## C18H8Se4 [P21/c]
rVV10 results
electron effective mass: 3.14 electron masses

## Mg2HgS2Te [Cm]
DFT-PBEsol results
electron effective mass: 0.16 electron masses

## Al3GaP4S12Se4 [P1], (001)-plane biaxial strain: -1%
DFT-PBEsol results
electron effective mass: 0.66 electron masses

## NaH3NBr [P21]
DFT-PBEsol results
electron effective mass: 0.42 electron masses

## CsRb2PO4 [I-42m]
hybrid DFT (HSE06) results
electron effective mass: 0.46 electron masses

## chalcopyrite copper gallium telluride [I-42d]
hybrid DFT (HSE06) results
electron effective mass: 0.10 electron masses

## C9H14Br6N2O4 [P21], lattice parameters set to C9H14Cl6N2O4 values
r2SCAN+D3(BJ) results
electron effective mass: 1.49 electron masses

## Ga5InP4Sb2 [Pmm2]
DFT (r2SCAN) results
remark: doubtful
electron effective mass: 0.09 electron masses

## BaSrGeS4 [P21/m], -2.4% strain applied along the [100] axis
DFT (r2SCAN) results
remark: doubtful
electron effective mass: 0.88 electron masses

## C18H10Cl2O2S2 [P-1], -1.2% uniaxial strain along [100]
rVV10 results
remark: doubtful
electron effective mass: 5.52 electron masses

## S (sulfur) [P3221], under 1 GPa pressure
PBEsol+D3(BJ) results
electron effective mass: 0.65 electron masses

## ScLaAl2O6 [P-3m1]
DFT (r2SCAN) results
electron effective mass: 2.24 electron masses

## rhombohedral Se [R-3], at 3 GPa
rev-vdW-DF2 results
remark: doubtful
electron effective mass: 0.16 electron masses

## SrTiP2O8 [P-3m1]
DFT (r2SCAN) results
electron effective mass: 1.20 electron masses

## Mo2S2SeTe [P3m1], -1% biaxial strain in the (0001) plane
r2SCAN+D3(BJ) results
electron effective mass: 0.57 electron masses

## InSeI (indium selenoiodide) [P3m1], lattice parameters set to InSeBr values
MS2 results
electron effective mass: 0.37 electron masses

## C4H5BrClN3 [P-1], (001)-plane biaxial strain: +3%
rVV10 results
remark: doubtful
electron effective mass: 3.53 electron masses

## In6Te2Se3S [P3m1]
TASK results
electron effective mass: 0.16 electron masses

## Li2YScS4 [P2/m]
DFT (LDA) results
remark: doubtful
electron effective mass: 0.48 electron masses

## La2TaNbO8 [C2], +1.6% biaxial strain in the (100) plane, other dimensions held
DFT-PBEsol results
remark: doubtful
electron effective mass: 3.00 electron masses

## cristobalite-type germanium dioxide [P41212]
mBJ results
electron effective mass: 0.61 electron masses

## C8H6F4 [P-1]
EV93 results
remark: doubtful
electron effective mass: 2.85 electron masses

## β-aluminum titanate
DFT (r2SCAN) results
electron effective mass: 2.55 electron masses

## Ga5Al3Se5S3 [P3m1], under 4.5 GPa pressure
rev-vdW-DF2 results
electron effective mass: 0.44 electron masses

## K2TaNbO6 [Imm2]
r2SCAN+rVV10 results
electron effective mass: 0.48 electron masses

## C6H2Cl2N2O [P212121]
r2SCAN+rVV10 results
electron effective mass: 4.40 electron masses

## Li2KICl2 [I-42m], lattice parameters set to Li2TlICl2 values
DFT (LDA) results
electron effective mass: 0.50 electron masses

## CdS (cadmium sulfide) [I-4m2], lattice parameters set to MnS values
DFT (r2SCAN) results
electron effective mass: 0.17 electron masses
expt.: unstrained CdS (wurtzite, P63mc): electron mass 0.208 m_e

## thortveitite-type indium disilicate, (010)-plane biaxial strain: -1.5%
DFT-PBEsol results
electron effective mass: 0.36 electron masses

## NaLi2Rh3S6 [R-3], +1.6% uniaxial strain along [0001], other dimensions held
vdW-DF-cx results
electron effective mass: 0.39 electron masses

## MgCu2TiSe4 [I-4], lattice parameters set to MgCu2TiS4 values
DFT (r2SCAN) results
remark: doubtful
electron effective mass: 1.21 electron masses

## C4H8N3O4P [P1]
DFT (LDA) results
remark: doubtful
electron effective mass: 5.11 electron masses